Computed values

Sr2AgGeSi2 in Fmmm, gallium substituting for silicon, substitution level 1/8 by HSE06 -> ΔE_sub 0.1 eV
CsMg2Cd2As3 in Pmmm, neutral arsenic self-interstitial, 32 atoms/cell by r²SCAN -> maximum change in position of a host atom 1.127 Å
NbPd8 in I4/mmm by PBEsol -> single-crystal elastic constant C33 271.0 GPa, single-crystal elastic constant C44 108.2 GPa, Voigt-Reuss-Hill Poisson ratio ν_VRH 0.340, polycrystalline longitudinal elastic wave velocity v_l 5.147 km s⁻¹, isotropic aggregate V_S 2.534 km s⁻¹, θ_D from the mean sound velocity 345.7 K
Au3SnSb2 in I4/mmm, (100) surface, 8.0 Å film by HISS (remark: doubtful: it includes the strain energy of another functional's geometry) -> surface energy per unit area 0.6 J/m2